IrZn4Ga (C2/c); r2SCAN meta-GGA; electrons per atom (filled shells, Ir 5d) 8.5; band centre from the Fermi level (filled shells, Ir 5d) -3.00 eV; electrons per atom (filled shells, Zn 3d) 10; band centre from the Fermi level (filled shells, Zn 3d) -7.84 eV; electrons per atom (filled shells, Ga 4s) 1.5; band centre from the Fermi level (filled shells, Ga 4s) -7.43 eV
Cs3NaBe2Cl8 (P-3m1); r2SCAN+rVV10 shifted to the HSE06 gap; onset of direct absorption at 1 per μm 7.08 eV; calculated onset above band gap 0.20 eV; onset of direct absorption at 10 per μm 7.84 eV; direct absorption at 589 nm 0.00 per μm; efficiency of an ideal solar cell 0.5 μm thick by direct absorption 0.0 %